{"compound": "Al2CuPtRu2", "space_group": "Cmmm", "method": "LDA", "remark": "doubtful: it includes the strain energy of another functional's geometry", "heat of formation [eV atom⁻¹]": -0.46}
{"compound": "ZnAgCr4Se8", "space_group": "F-43m", "method": "MS0", "remark": "doubtful: it includes the strain energy of another functional's geometry", "heat of formation [eV atom⁻¹]": -0.68}
{"compound": "ordered Cd0.75Hg0.25O", "space_group": "Pmn2_1", "method": "r²SCAN+D3(BJ)-ATM", "heat of formation [eV atom⁻¹]": -0.95}
{"compound": "platinum disulfide (PtS2)", "space_group": "Fd-3m", "method": "HSE06", "remark": "doubtful: it includes the strain energy of another functional's geometry", "heat of formation [eV atom⁻¹]": -0.46, "measured": "PtS2 (P-3m1): formation enthalpy -110.1 kJ/mol, or -0.3804 eV/atom (298 K)"}